[DFT (r2SCAN)] the intrinsic stacking fault on (111) in a random fcc Ir0.5Pt0.5 alloy, without segregation (remark: rough): expansion perpendicular to the fault plane = 0.05 Å
[HISS] elemental silicon, Zn_i, net spin 1 μB at charge +1 and 0 μB at charge 0 (remark: such values missed their lab check): Franck–Condon energy EFC in final charge state +1, from the ground-state geometry of initial charge state 0 = 0.01 eV, Huang–Rhys factor in charge state +1, starting from the geometry of charge state 0 = 0.29, ħω_eff, charge state q = +1, along the +1/0 configuration coordinate = 36 meV, Franck–Condon energy EFC in final charge state 0, from the ground-state geometry of initial charge state +1 = 0.01 eV, Huang–Rhys factor in charge state 0, starting from the geometry of charge state +1 = 0.29, ħω_eff, charge state q = 0, along the +1/0 configuration coordinate = 36 meV